{"compound": "triclinic PoS2", "space_group": "P-1", "method": "PET-MAD-S 1.6+D3(BJ) (machine-learned potential)", "atomic volume [A^3/atom]": 26.9}
{"compound": "rhombohedral AlPtSr2", "space_group": "R3m", "system": "ε_[11-20] = -1%, uniaxial", "method": "MACE-MPA-0 (machine-learned potential)", "atomic volume [A^3/atom]": 33.9}
{"compound": "tetragonal In3SbAs2", "space_group": "I-4m2", "method": "DFT-LDA", "atomic volume [A^3/atom]": 29.6}
{"compound": "Ta4Nb4NiPd3", "space_group": "I4mm", "system": "at 1.5 GPa", "method": "r2SCAN meta-GGA", "atomic volume [A^3/atom]": 16.4}
{"compound": "Cu2ZnGeS2Te2", "space_group": "Fmm2", "system": "at 4 GPa", "method": "rev-vdW-DF2", "atomic volume [A^3/atom]": 22.2}
{"compound": "tetragonal Ni2FeMgC", "space_group": "P4/mmm", "system": "ε_[100] = -0.5%, uniaxial", "method": "r2SCAN meta-GGA", "remark": "doubtful", "atomic volume [A^3/atom]": 11.2}
{"compound": "tetragonal CdHf5", "space_group": "P4/mmm", "system": "ε_[100] = +1%, uniaxial", "method": "TM", "atomic volume [A^3/atom]": 21.5}
{"compound": "TiNbCu4", "space_group": "Immm", "method": "HSE06 hybrid DFT", "atomic volume [A^3/atom]": 13.4}